DFT results

1. NaGeCl3 [R3c]: G0W0 with the Bethe-Salpeter equation (from r2SCAN) calculated optical energy gap from BSE on top of G0W0 4.89 eV, lowest direct exciton energy (G0W0+BSE) 4.93 eV, calculated electron–hole binding energy counted in the optical gap E_opt 0.95 eV
2. LiAlS2 (lithium aluminum sulfide) [Pna21]: G0W0 with the Bethe-Salpeter equation (from r2SCAN) calculated optical energy gap from BSE on top of G0W0 5.75 eV, lowest direct exciton energy (G0W0+BSE) 5.75 eV, calculated electron–hole binding energy counted in the optical gap E_opt 0.55 eV